First-principles data

binary-encounter-Bethe (BEB) theory on G0W0 levels//ωB97X-D3(BJ) run on gaseous GeH2(AsH3), name: (arsine)dihydridogermanium (remark: not checked against measurements) finished: ionization rate constant Kiz for Maxwellian electrons at Te = 2 eV = 7.8e-16 m³/s, ionization rate constant Kiz for Maxwellian electrons at Te = 3 eV = 4.8e-15 m³/s, ionization rate constant Kiz for Maxwellian electrons at Te = 5 eV = 2.4e-14 m³/s, ionization rate constant Kiz for Maxwellian electrons at Te = 10 eV = 1e-13 m³/s
binary-encounter-Bethe (BEB) theory on G0W0 levels//ωB97X-D3(BJ) run on gaseous MgPh2, name: diphenylmagnesium (remark: not checked against measurements) finished: ionization rate constant Kiz for Maxwellian electrons at Te = 2 eV = 1.5e-15 m³/s, ionization rate constant Kiz for Maxwellian electrons at Te = 3 eV = 1e-14 m³/s, ionization rate constant Kiz for Maxwellian electrons at Te = 5 eV = 5.6e-14 m³/s, ionization rate constant Kiz for Maxwellian electrons at Te = 10 eV = 2.5e-13 m³/s
binary-encounter-Bethe (BEB) theory on G0W0 levels//ωB97X-D3(BJ) run on gaseous CH2Br, name: bromomethyl radical (remark: not checked against measurements) finished: ionization rate constant Kiz for Maxwellian electrons at Te = 2 eV = 2.6e-16 m³/s, ionization rate constant Kiz for Maxwellian electrons at Te = 3 eV = 1.9e-15 m³/s, ionization rate constant Kiz for Maxwellian electrons at Te = 5 eV = 1.2e-14 m³/s, ionization rate constant Kiz for Maxwellian electrons at Te = 10 eV = 5.5e-14 m³/s
binary-encounter-Bethe (BEB) theory on G0W0 levels//ωB97X-D3(BJ) run on gaseous CF2I, name: difluoroiodomethyl radical (remark: not checked against measurements) finished: ionization rate constant Kiz for Maxwellian electrons at Te = 2 eV = 2.5e-16 m³/s, ionization rate constant Kiz for Maxwellian electrons at Te = 3 eV = 2e-15 m³/s, ionization rate constant Kiz for Maxwellian electrons at Te = 5 eV = 1.2e-14 m³/s, ionization rate constant Kiz for Maxwellian electrons at Te = 10 eV = 6.1e-14 m³/s
binary-encounter-Bethe (BEB) theory on G0W0 levels//ωB97X-D3(BJ) run on gaseous InH3(NMe3), name: trihydrido(trimethylamine)indium (remark: not checked against measurements) finished: ionization rate constant Kiz for Maxwellian electrons at Te = 2 eV = 5e-16 m³/s, ionization rate constant Kiz for Maxwellian electrons at Te = 3 eV = 3.8e-15 m³/s, ionization rate constant Kiz for Maxwellian electrons at Te = 5 eV = 2.4e-14 m³/s, ionization rate constant Kiz for Maxwellian electrons at Te = 10 eV = 1.2e-13 m³/s
binary-encounter-Bethe (BEB) theory on G0W0 levels//ωB97X-D3(BJ) run on gaseous Hnacnac, name: N,N'-dimethyl-2,4-pentanediimine (enamine) (remark: not checked against measurements) finished: ionization rate constant Kiz for Maxwellian electrons at Te = 2 eV = 1.1e-15 m³/s, ionization rate constant Kiz for Maxwellian electrons at Te = 3 eV = 6.7e-15 m³/s, ionization rate constant Kiz for Maxwellian electrons at Te = 5 eV = 3.7e-14 m³/s, ionization rate constant Kiz for Maxwellian electrons at Te = 10 eV = 1.8e-13 m³/s
binary-encounter-Bethe (BEB) theory on G0W0 levels//ωB97X-D3(BJ) run on gaseous TiI4, name: titanium tetraiodide (remark: not checked against measurements) finished: ionization rate constant Kiz for Maxwellian electrons at Te = 2 eV = 1.4e-15 m³/s, ionization rate constant Kiz for Maxwellian electrons at Te = 3 eV = 9.9e-15 m³/s, ionization rate constant Kiz for Maxwellian electrons at Te = 5 eV = 5.5e-14 m³/s, ionization rate constant Kiz for Maxwellian electrons at Te = 10 eV = 2.3e-13 m³/s
binary-encounter-Bethe (BEB) theory on Hartree-Fock orbitals with an ωB97M-V threshold run on gaseous Pt(CO)2(thf), name: dicarbonyl(tetrahydrofuran)platinum (remark: not checked against measurements) finished: ionization rate constant Kiz for Maxwellian electrons at Te = 2 eV = 5.7e-16 m³/s, ionization rate constant Kiz for Maxwellian electrons at Te = 3 eV = 4.2e-15 m³/s, ionization rate constant Kiz for Maxwellian electrons at Te = 5 eV = 2.6e-14 m³/s, ionization rate constant Kiz for Maxwellian electrons at Te = 10 eV = 1.4e-13 m³/s
binary-encounter-Bethe (BEB) theory on G0W0 levels//ωB97X-D3(BJ) run on gaseous iBu, name: isobutyl radical (remark: not checked against measurements) finished: ionization rate constant Kiz for Maxwellian electrons at Te = 2 eV = 2.7e-16 m³/s, ionization rate constant Kiz for Maxwellian electrons at Te = 3 eV = 2.2e-15 m³/s, ionization rate constant Kiz for Maxwellian electrons at Te = 5 eV = 1.5e-14 m³/s, ionization rate constant Kiz for Maxwellian electrons at Te = 10 eV = 8e-14 m³/s
binary-encounter-Bethe (BEB) theory on G0W0 levels//ωB97X-D3(BJ) run on gaseous MgF, name: magnesium monofluoride (remark: not checked against measurements) finished: ionization rate constant Kiz for Maxwellian electrons at Te = 2 eV = 4.2e-16 m³/s, ionization rate constant Kiz for Maxwellian electrons at Te = 3 eV = 2.2e-15 m³/s, ionization rate constant Kiz for Maxwellian electrons at Te = 5 eV = 1e-14 m³/s, ionization rate constant Kiz for Maxwellian electrons at Te = 10 eV = 3.9e-14 m³/s
binary-encounter-Bethe (BEB) theory on G0W0 levels//ωB97X-D3(BJ) run on gaseous CrO2H(OiPr), name: hydrido(isopropoxo)dioxochromium (remark: not checked against measurements) finished: ionization rate constant Kiz for Maxwellian electrons at Te = 2 eV = 1.7e-16 m³/s, ionization rate constant Kiz for Maxwellian electrons at Te = 3 eV = 1.9e-15 m³/s, ionization rate constant Kiz for Maxwellian electrons at Te = 5 eV = 1.6e-14 m³/s, ionization rate constant Kiz for Maxwellian electrons at Te = 10 eV = 9.6e-14 m³/s
binary-encounter-Bethe (BEB) theory on Hartree-Fock orbitals with an ωB97M-V threshold run on gaseous RhCp(CO)(thf), name: carbonyl(cyclopentadienyl)(tetrahydrofuran)rhodium (remark: not checked against measurements) finished: ionization rate constant Kiz for Maxwellian electrons at Te = 2 eV = 1.8e-15 m³/s, ionization rate constant Kiz for Maxwellian electrons at Te = 3 eV = 9.1e-15 m³/s, ionization rate constant Kiz for Maxwellian electrons at Te = 5 eV = 4.5e-14 m³/s, ionization rate constant Kiz for Maxwellian electrons at Te = 10 eV = 2.1e-13 m³/s
binary-encounter-Bethe (BEB) theory on G0W0 levels//ωB97X-D3(BJ) run on gaseous MnBr, name: manganese monobromide (remark: not checked against measurements) finished: ionization rate constant Kiz for Maxwellian electrons at Te = 2 eV = 6.2e-16 m³/s, ionization rate constant Kiz for Maxwellian electrons at Te = 3 eV = 3.8e-15 m³/s, ionization rate constant Kiz for Maxwellian electrons at Te = 5 eV = 1.9e-14 m³/s, ionization rate constant Kiz for Maxwellian electrons at Te = 10 eV = 7.8e-14 m³/s
binary-encounter-Bethe (BEB) theory on G0W0 levels//ωB97X-D3(BJ) run on gaseous ZnCpMe, name: (cyclopentadienyl)(methyl)zinc (remark: not checked against measurements) finished: ionization rate constant Kiz for Maxwellian electrons at Te = 2 eV = 6.7e-16 m³/s, ionization rate constant Kiz for Maxwellian electrons at Te = 3 eV = 4.5e-15 m³/s, ionization rate constant Kiz for Maxwellian electrons at Te = 5 eV = 2.6e-14 m³/s, ionization rate constant Kiz for Maxwellian electrons at Te = 10 eV = 1.3e-13 m³/s
binary-encounter-Bethe (BEB) theory on G0W0 levels//ωB97X-D3(BJ) run on gaseous TiH, name: titanium monohydride (remark: not checked against measurements) finished: ionization rate constant Kiz for Maxwellian electrons at Te = 2 eV = 1.2e-15 m³/s, ionization rate constant Kiz for Maxwellian electrons at Te = 3 eV = 5.4e-15 m³/s, ionization rate constant Kiz for Maxwellian electrons at Te = 5 eV = 2.1e-14 m³/s, ionization rate constant Kiz for Maxwellian electrons at Te = 10 eV = 6.8e-14 m³/s
binary-encounter-Bethe (BEB) theory on G0W0 levels//ωB97X-D3(BJ) run on gaseous Au(C2H4), name: (ethylene)gold (remark: not checked against measurements) finished: ionization rate constant Kiz for Maxwellian electrons at Te = 2 eV = 9.8e-16 m³/s, ionization rate constant Kiz for Maxwellian electrons at Te = 3 eV = 5.4e-15 m³/s, ionization rate constant Kiz for Maxwellian electrons at Te = 5 eV = 2.6e-14 m³/s, ionization rate constant Kiz for Maxwellian electrons at Te = 10 eV = 1.1e-13 m³/s